First-principles data

Formula, Symmetry, Functional, Ti 3d contribution to N(EF) in states per eV per Ti atom, Zn 3d contribution to N(EF) in states per eV per Zn atom
Mg₂TiZn₆, "P6/mmm, hexagonal", r2SCAN meta-GGA, 1.00, 0.008